Calculated properties

| Formula | Symmetry | Functional | V/N [Å³/atom] |
|---|---|---|---|
| Sr₄Zn | I4/m | r2SCAN | 44.6 |
| AgAuC₂N₂S₂ | Cc | PBEsol | 18.3 |
| Au₂GaSb | I4̄2d | PET-OMat-S (machine-learned potential) | 22.9 |
| LaAuZn₂In | I4̄m2 | SevenNet-l3i5 (machine-learned potential) | 21.8 |
| Mg₂CdHg₂Te₅ | C222 | PET-MAD-S 1.6 (machine-learned potential) | 34.7 |
| In₂NbVO₈ | I4̄ | HSE06 | 11.2 |
| Mg₃Ni₂PdGa₃ | P6̄ | r2SCAN | 14.9 |
| CsKCd₂P₂ | C2/m | PET-OMat-S (machine-learned potential) | 31.3 |